| formula | space group | system | method | remark | result |
|---|---|---|---|---|---|
| α-aluminum(III) oxide | R-3c | Ir(Al) center, charge +3, spin 3/2, about C3 symmetry, nucleus: Al with 6 O at 1.78 to 2.15 Å, 2.79 Å from the atom with the most spin | r2SCAN on HSE06 geometries | - | ²⁷Al nuclear quadrupole coupling constant (NQCC) 12.3 MHz; net unpaired spin inside the atomic Voronoi polyhedron 0.002 electrons |
| gas-phase abstraction Co(EtCp)2 + OH → Co(cyclo[C(CH2CH2)CHCHCHCH])(EtCp) + H2O | - | - | transition-state theory with Eckart tunneling on PW6B95-D3(BJ)//ωB97X-D3(BJ) | not checked against measurements | log10 k_HPL at 100 °C (k in cm³/molecule/s) -11.7; log10 k_HPL at 200 °C (k in cm³/molecule/s) -12.0; log10 k_HPL at 300 °C (k in cm³/molecule/s) -12.1; log10 k_HPL at 400 °C (k in cm³/molecule/s) -12.2 |
| bulk NiCl2 | R-3m | etch reaction NiCl2(s) + 2 Hacnac(g) → Ni(acnac)2(g) + 2 HCl(g) (acnac = 4-iminopent-2-en-2-olate) | r2SCAN+rVV10 | - | overall reaction energy per removed atom 1.57 eV |
| hafnium zirconate | Pc | (W(Hf)–H(i)) defect complex, net spin 2 μB at charge -1 and 1 μB at charge -2, in a metastable form at charge -1 | DD-r2SCAN + one-dimensional multiphonon theory with HSE06 coupling | from an extrapolated curve; such values missed their lab check badly, and real capture can be far faster | direct multiphonon electron capture cross-section at 300 K, charge state -1 3.2e-16 cm² |